At the DFT (PBEsol) level, BaAgAuSe₂ [Cmme] (remark: without LO-TO splitting) shows a highest zone-center phonon of 232 cm-1.
According to PET-OMat-S (machine-learned potential), Co₂AlGe₂ [P3̄m1] (remark: without LO-TO splitting) has a highest zone-center phonon of 342 cm-1.
According to r2SCAN meta-GGA, Hf₂WNi [P4/mmm] (on the lattice of Ti2WNi) (remark: without LO-TO splitting) has a highest zone-center phonon of 221 cm-1.
According to DFT (PBEsol), KCuH2 [C2/m] (+2% uniaxial strain along [001]) (remark: without LO-TO splitting) has a highest zone-center phonon of 1381 cm-1.